Calculated properties

compound  symmetry  case  theory  remark  result  lab value
MgZnSSe  R3m  -  r2SCAN  -  theoretical minimum direct band gap 2.540 eV  -
MgZn2Sn3O6  Fmm2  -  PBEsol  -  maximum phonon frequency at Γ (simulation cell) 603.4 1/cm; energy of mixing ΔE_mix (reference states: MgSnO2 and ZnSnO2, both in space group I4mm) 6.930 meV atom⁻¹  -
Y3AuZn2  P-3m1  -  PBEsol  -  theoretical E_gap 0.00 eV  -
Ga3Al2As5  R3m  -  HSE06  -  theoretical minimum direct band gap 1.707 eV  Al0.40Ga0.60As (alloy, F-43m): band gap 1.92 eV (film, 296 K, band-edge photoluminescence peak energy, composition by AES)
Ba2Ag6SnPb  Amm2  -  HSE06  -  theoretical E_gap 0.00 eV  -
CsSiTe3  P-1  -  PBEsol  -  θD from elastic constants 114.5 K  -
Na3H2F  I4/mmm  -  vdW-DF  without LO-TO splitting  highest phonon wavenumber at q = 0 (without LO–TO splitting) 904 1/cm  -
W3Mo3Rh2  P-4m2  -  HSE06  -  volume 15.0 Å^3/atom  -
BaZnGa  P6_3/mmc  -  r2SCAN  -  volume 28.7 Å^3/atom  -
MgCuAgHfTe4  I-4  -  r2SCAN  -  ⟨ε∞⟩ 7.925; long-wavelength index of refraction (isotropic average) 2.815  -
Sn2HfGeN4  Cm  +1% [010] uniaxial strain  HSE06  -  theoretical minimum direct band gap 2.295 eV  -
NbReMo2Se8  Pmm2  +1.5% isotropic strain within the (010) plane  r2SCAN+rVV10  -  electronic DOS in a window of about ±0.4 eV centered on the Fermi energy 0.395 states/eV per atom; energy relative to the unstrained structure 5.728 meV atom⁻¹; direction-averaged in-plane stress σip (positive for tension) 2.963 GPa  -